DFT results

amorphous Ga2O3, reaction Ga-O + H2 → Ga-H + H-O of one molecule with one Ga-O bond, at one 1.79 Å bond picked for a low transition state, with the attacked Ga bonded to 4 O, and the leaving O to 2 Ga at an angle of 103° to the bond, in the product by r2SCAN+rVV10 (remark: a learned potential made the glass; other bonds change too; reducing the cations instead may be far more favourable) => d(Ga–O) between the attacked and leaving atoms 2.90 Å, Ga–H distance (attacked atom to the molecule's attacking atom) 1.55 Å, distance between the attacking H of the molecule and the transferred H 2.85 Å, internuclear distance r from the migrating H to the leaving-group O 0.98 Å